At the DFT-r2SCAN level, Fe6Ga (C2/m, no. 12) (remark: 42% if the elements aren't told apart) shows an area fraction of the dominant facet family in the Wulff shape of 17 %.